formula & method & remark & Allen–Feldman thermal conductivity κAF at 300 K [W/m-K] & thermal diffusivity at 300 K [mm²/s] \\
\hline
amorphous Si65La35 oxynitride with 55% N & r2SCAN+rVV10 & a learned potential made the glass; this method failed its lab check; its conductivities tend to be low & 0.715 & 0.363 \\
C:H glass (49 at.% H, 1.536 g/cm3) & r2SCAN+rVV10 & a learned potential made the glass; this method failed its lab check; its conductivities tend to be low & 0.689 & 0.390 \\